Q: What does LAK on r2SCAN geometries give for a Zn atom (bonded to 3 O; to 4 O without the defect; 2.01 Å from the defect) at an O vacancy holding one H (charge -1; as H on metal; the missing O was bonded to 1 Ga and 3 Zn; nearest metals Zn at 1.5 Å, Ga at 1.7 Å, Zn at 2.0 Å, Zn at 2.3 Å and Ga at 3.4 Å) in In-Ga-Zn oxide (amorphous, 1:3:6 metal atomic ratio) (remark: such values missed their lab check; a learned potential made the glass; metals trap two of the electrons, and in HSE06 such forms are almost never as stable as charge +1)?
A: The nuclear quadrupole coupling constant C_Q of ⁶⁷Zn is -16.7 MHz.

Task: estimate the HSE06 on r2SCAN geometries result for a Zn atom (bonded to 4 O at 1.92 to 2.08 Å) (the lower in coupling of 2 such) in amorphous InZnO_x (In/Zn = 1/2) (melt-quench model no. 3, without defects) (remark: such values missed their lab check; a learned potential made the glass).
Answer: nuclear quadrupole coupling constant C_Q of ⁶⁷Zn 24.6 MHz

Q: What does r2SCAN give for a Zn atom (bonded to 3 O and 1 H; to 4 O without the defect; 1.81 Å from the defect) at an O vacancy holding one H (charge +1; as H on metal; the missing O was bonded to 1 Ga and 2 Zn; nearest metals Ga at 1.8 Å, Zn at 2.1 Å, Zn at 2.8 Å, Zn at 3.2 Å and Zn at 3.3 Å) in amorphous In-Ga-Zn oxide (In:Ga:Zn = 1:1:4) (remark: such values missed their lab check; a learned potential made the glass)?
A: The nuclear quadrupole coupling constant C_Q of ⁶⁷Zn is 18.6 MHz and the electric-field-gradient (EFG) asymmetry η is 0.50.

Q: What does r2SCAN give for a Zn atom (with a share of the trapped electrons; neighbours O at 1.93, 2.13 and 2.21 Å; nearest metal Ga at 2.39 Å; 1.84 Å from the defect) at an O vacancy (charge 0; the missing O was bonded to 2 Ga and 1 Zn; nearest metals Ga at 1.4 Å, Zn at 1.8 Å, Ga at 2.0 Å, Zn at 3.1 Å and Zn at 3.2 Å) in amorphous GaZnO_x (Ga/Zn = 1/1) (remark: such values missed their lab check; a learned potential made the glass)?
A: The nuclear quadrupole coupling constant C_Q of ⁶⁷Zn is 24.8 MHz and the electric-field-gradient (EFG) asymmetry η is 0.75.

Task: estimate the r2SCAN result for a Zn atom (bonded to 3 O; to 4 O without the defect; 2.33 Å from the defect) at an O vacancy holding one H (charge +1; as H on metal; the missing O was bonded to 1 In, 1 Ga and 1 Zn; nearest metals Ga at 1.8 Å, Zn at 2.3 Å, In at 2.6 Å, Ga at 3.2 Å and Zn at 3.3 Å) in In-Ga-Zn oxide (amorphous, 1:2:1 metal atomic ratio) (remark: such values missed their lab check; a learned potential made the glass).
Answer: nuclear quadrupole coupling constant C_Q of ⁶⁷Zn 45.7 MHz and electric-field-gradient (EFG) asymmetry η 0.59

Task: estimate the r2SCAN result for a Zn atom (bonded to 4 O; 3.46 Å from the defect) at interstitial H (charge -1; as a hydroxyl; nearest metals Zn at 2.6 Å, Zn at 2.6 Å, In at 2.6 Å, In at 2.6 Å and Ga at 2.7 Å) in In-Ga-Zn oxide (amorphous, 5:1:3 metal atomic ratio) (remark: such values missed their lab check; a learned potential made the glass; metals trap two of the electrons, and in HSE06 such forms are almost never as stable as charge +1; includes a lasting rearrangement of the glass).
Answer: nuclear quadrupole coupling constant C_Q of ⁶⁷Zn -12.2 MHz and electric-field-gradient (EFG) asymmetry η 0.82

Q: What does r2SCAN give for a Zn atom (bonded to 4 O; 3.37 Å from the defect) at interstitial H (charge -1; as a hydroxyl; nearest metals Zn at 2.5 Å, Zn at 2.6 Å, In at 2.8 Å, Ga at 3.0 Å and In at 3.2 Å) in In-Ga-Zn oxide (amorphous, 2:1:3 metal atomic ratio) (remark: such values missed their lab check; a learned potential made the glass; it may ionize in a larger cell; metals trap two of the electrons, and in HSE06 such forms are almost never as stable as charge +1; includes a lasting rearrangement of the glass)?
A: The nuclear quadrupole coupling constant C_Q of ⁶⁷Zn is -23.2 MHz and the electric-field-gradient (EFG) asymmetry η is 0.23.

Task: estimate the HSE06 on r2SCAN geometries result for a Zn atom (bonded to 4 O; 3.64 Å from the defect) at an O vacancy holding one H (charge -1; as H on metal; the missing O was bonded to 1 In and 2 Zn; nearest metals Zn at 1.7 Å, Zn at 1.9 Å, In at 2.1 Å, Zn at 3.3 Å and Zn at 3.5 Å) in amorphous In-Zn oxide (In:Zn = 1:1) (remark: such values missed their lab check; a learned potential made the glass; it may ionize in a larger cell; metals trap two of the electrons, and in HSE06 such forms are almost never as stable as charge +1; the sign means little, as η is near 1).
Answer: nuclear quadrupole coupling constant C_Q of ⁶⁷Zn -21.1 MHz

Task: estimate the r2SCAN result for a Zn atom (bonded to 4 O; 3.91 Å from the defect) at interstitial H (charge -1; as H on metal; nearest metals Zn at 1.6 Å, Zn at 1.7 Å, Zn at 2.0 Å, Zn at 2.7 Å and Zn at 3.4 Å) in amorphous GaZnO_x (Ga/Zn = 1/2) (remark: such values missed their lab check; a learned potential made the glass; usually not the lowest form at this charge).
Answer: nuclear quadrupole coupling constant C_Q of ⁶⁷Zn -18.2 MHz and electric-field-gradient (EFG) asymmetry η 0.84

Q: What does r2SCAN give for a Zn atom (bonded to 4 O; to 5 O without the defect; 2.55 Å from the defect) at interstitial H (charge -1; as a hydroxyl; nearest metals Zn at 2.5 Å, In at 2.7 Å, In at 2.9 Å, In at 2.9 Å and In at 3.1 Å) in amorphous InZnO_x (In/Zn = 5/1) (remark: such values missed their lab check; a learned potential made the glass; it may ionize in a larger cell; metals trap two of the electrons, and in HSE06 such forms are almost never as stable as charge +1; includes a lasting rearrangement of the glass)?
A: The nuclear quadrupole coupling constant C_Q of ⁶⁷Zn is -21.6 MHz and the electric-field-gradient (EFG) asymmetry η is 0.42.

Task: estimate the LAK on r2SCAN geometries result for a Zn atom (bonded to 4 O; 3.35 Å from the defect) at an O vacancy holding one H (charge -1; as H on metal; the missing O was bonded to 3 Ga; nearest metals Ga at 1.5 Å, Ga at 1.5 Å, Ga at 1.8 Å, Ga at 3.3 Å and Ga at 3.5 Å) in amorphous GaZnO_x (Ga/Zn = 5/1) (remark: such values missed their lab check; a learned potential made the glass; metals trap two of the electrons).
Answer: nuclear quadrupole coupling constant C_Q of ⁶⁷Zn 13.4 MHz

Task: estimate the LAK on r2SCAN geometries result for a Zn atom (bonded to 4 O and 1 H; to 4 O without the defect; 1.78 Å from the defect) at an O vacancy holding one H (charge -1; as H on metal; the missing O was bonded to 3 Ga and 1 Zn; nearest metals Ga at 1.5 Å, Ga at 1.8 Å, Zn at 2.2 Å, Ga at 2.4 Å and Zn at 3.4 Å) in In-Ga-Zn oxide (amorphous, 1:4:1 metal atomic ratio) (remark: such values missed their lab check; a learned potential made the glass; it may ionize in a larger cell; metals trap two of the electrons, and in HSE06 such forms are almost never as stable as charge +1).
Answer: nuclear quadrupole coupling constant C_Q of ⁶⁷Zn -26.4 MHz

Q: What does r2SCAN give for a Zn atom (bonded to 4 O; 3.94 Å from the defect) at interstitial H (charge -1; as a hydroxyl; nearest metals Zn at 2.3 Å, Zn at 2.4 Å, Zn at 2.7 Å, In at 2.7 Å and In at 3.0 Å) in amorphous In-Zn oxide (In:Zn = 2:1) (remark: such values missed their lab check; a learned potential made the glass; it may ionize in a larger cell; metals trap two of the electrons, and in HSE06 such forms are almost never as stable as charge +1)?
A: The nuclear quadrupole coupling constant C_Q of ⁶⁷Zn is 22.9 MHz and the electric-field-gradient (EFG) asymmetry η is 0.39.

Task: estimate the LAK on r2SCAN geometries result for a Zn atom (bonded to 4 O; 3.98 Å from the defect) at an O vacancy (charge 0; the missing O was bonded to 4 In; nearest metals In at 2.0 Å, In at 2.1 Å, In at 2.2 Å, In at 2.6 Å and Ga at 3.5 Å) in amorphous In-Ga-Zn oxide (In:Ga:Zn = 3:1:2) (remark: such values missed their lab check; a learned potential made the glass; includes a lasting rearrangement of the glass).
Answer: nuclear quadrupole coupling constant C_Q of ⁶⁷Zn -17.5 MHz

Q: What does LAK on r2SCAN geometries give for a Zn atom (bonded to 4 O; 3.23 Å from the defect) at interstitial H (charge -1; as H on metal; nearest metals Zn at 1.7 Å, Zn at 1.7 Å, Ga at 2.9 Å, Zn at 3.2 Å and Zn at 3.2 Å) in amorphous GaZnO_x (Ga/Zn = 1/5) (remark: such values missed their lab check; a learned potential made the glass; usually not the lowest form at this charge)?
A: The nuclear quadrupole coupling constant C_Q of ⁶⁷Zn is -17.5 MHz.

Task: estimate the r2SCAN result for a Zn atom (bonded to 5 O; 3.92 Å from the defect) at an O vacancy with one H 6.0 Å away (charge -1; as H on metal; the missing O was bonded to 1 In and 2 Ga; the metals nearest to the vacant site are In at 2.0 Å, Zn at 2.3 Å, Ga at 2.5 Å, Ga at 3.0 Å and In at 3.1 Å) in In-Ga-Zn oxide (amorphous, 2:3:1 metal atomic ratio) (remark: such values missed their lab check; a learned potential made the glass; it may ionize in a larger cell; metals trap two of the electrons, and in HSE06 such forms are almost never as stable as charge +1; the sign means little, as η is near 1).
Answer: nuclear quadrupole coupling constant C_Q of ⁶⁷Zn -24.6 MHz and electric-field-gradient (EFG) asymmetry η 0.90

Task: estimate the LAK on r2SCAN geometries result for a Zn atom (bonded to 4 O; 3.37 Å from the defect) at interstitial H (charge -1; as a hydroxyl; nearest metals Zn at 2.4 Å, Zn at 2.4 Å, Zn at 2.4 Å, Zn at 2.6 Å and Zn at 2.7 Å) in amorphous InZnO_x (In/Zn = 1/5) (remark: such values missed their lab check; a learned potential made the glass; metals trap two of the electrons, and in HSE06 such forms are almost never as stable as charge +1; includes a lasting rearrangement of the glass).
Answer: nuclear quadrupole coupling constant C_Q of ⁶⁷Zn 22.1 MHz

Task: estimate the r2SCAN result for a Zn atom (bonded to 4 O at 1.89 to 2.21 Å) in In-Ga-Zn oxide (amorphous, 3:2:1 metal atomic ratio) (melt-quench model no. 3, without defects) (remark: such values missed their lab check; a learned potential made the glass).
Answer: nuclear quadrupole coupling constant C_Q of ⁶⁷Zn 44.4 MHz and electric-field-gradient (EFG) asymmetry η 0.60

Task: estimate the LAK on r2SCAN geometries result for a Zn atom (bonded to 4 O; 3.60 Å from the defect) at an O vacancy (charge +2; the missing O was bonded to 1 Ga and 3 Zn; nearest metals Zn at 2.1 Å, Zn at 2.3 Å, Ga at 2.9 Å, Zn at 2.9 Å and Zn at 3.4 Å) in In-Ga-Zn oxide (amorphous, 1:1:2 metal atomic ratio) (remark: such values missed their lab check; a learned potential made the glass).
Answer: nuclear quadrupole coupling constant C_Q of ⁶⁷Zn 25.1 MHz

Q: What does HSE06 on r2SCAN geometries give for a Zn atom (bonded to 4 O at 1.93 to 2.03 Å) in amorphous Ga-Zn oxide (Ga:Zn = 2:1) (defect-free, quenched sample 4) (remark: such values missed their lab check; a learned potential made the glass)?
A: The nuclear quadrupole coupling constant C_Q of ⁶⁷Zn is -15.1 MHz.

Task: estimate the LAK on r2SCAN geometries result for a Zn atom (bonded to 4 O; 3.77 Å from the defect) at an O vacancy holding one H (charge +1; as H on metal; the missing O was bonded to 2 In and 2 Zn; nearest metals Zn at 1.7 Å, In at 2.0 Å, In at 2.6 Å, Zn at 2.8 Å and Zn at 3.0 Å) in In-Ga-Zn oxide (amorphous, 5:1:6 metal atomic ratio) (remark: such values missed their lab check; a learned potential made the glass; the sign means little, as η is near 1).
Answer: nuclear quadrupole coupling constant C_Q of ⁶⁷Zn -12.1 MHz

Q: What does LAK on r2SCAN geometries give for a Zn atom (bonded to 4 O; 2.74 Å from the defect) at interstitial H (charge +1; as a hydroxyl; nearest metals Zn at 2.4 Å, Zn at 2.4 Å, Zn at 2.7 Å, In at 2.8 Å and Ga at 2.9 Å) in amorphous InGaZnO4 with a low mass density of 5.24 g cm⁻³ (remark: such values missed their lab check; a learned potential made the glass; includes a lasting rearrangement of the glass)?
A: The nuclear quadrupole coupling constant C_Q of ⁶⁷Zn is -22.5 MHz.

Task: estimate the LAK on r2SCAN geometries result for a Zn atom (bonded to 5 O; 3.54 Å from the defect) at interstitial H (charge +1; as a hydroxyl; nearest metals Zn at 2.4 Å, In at 2.7 Å, In at 2.7 Å, In at 2.8 Å and Zn at 2.9 Å) in In-Ga-Zn oxide (amorphous, 2:1:2 metal atomic ratio) (remark: such values missed their lab check; a learned potential made the glass).
Answer: nuclear quadrupole coupling constant C_Q of ⁶⁷Zn 36.0 MHz

Task: estimate the LAK on r2SCAN geometries result for a Zn atom (bonded to 5 O; 3.39 Å from the defect) at an O vacancy holding one H (charge -1; as H on metal; the missing O was bonded to 1 In and 3 Zn; nearest metals Zn at 1.9 Å, Zn at 2.0 Å, Zn at 2.1 Å, In at 2.2 Å and Zn at 3.1 Å) in amorphous InZnO_x (In/Zn = 1/3) (remark: such values missed their lab check; a learned potential made the glass; it may ionize in a larger cell; metals trap two of the electrons, and in HSE06 such forms are almost never as stable as charge +1).
Answer: nuclear quadrupole coupling constant C_Q of ⁶⁷Zn 20.4 MHz